First-principles data

- monoclinic hafnium oxide (P21/c), nitrogen incorporated on the oxygen sublattice next to tantalum incorporated on the hafnium sublattice, charge +1, spin 1/2, on the O site with 3 Hf at a mean 2.08 Å, about C1 symmetry, nucleus: O with 1 Ta at 1.94 Å and 2 Hf at 2.14 to 2.22 Å, 2.66 Å from the atom with the most spin: PBEsol on HSE06 geometries (remark: this charge is never the stable one) ¹⁷O Fermi contact term -11.3 MHz, ¹⁷O anisotropic HFCC A_aniso (A∥ = A_iso + 2A_aniso) -12.1 MHz, eQV_zz/h at the ¹⁷O nucleus -1.35 MHz, ∫(ρ↑ − ρ↓) dV over the atom's Voronoi cell 0.076 electrons